NiPtPd2Si4 (P-1), superlattice with 2/2 periodicity
functional: MACE-MPA-0 (machine-learned potential)
bulk modulus: 159 GPa

In2BiSbSe4 (C2/m)
functional: PET-OMat-S (machine-learned potential)
bulk modulus: 41 GPa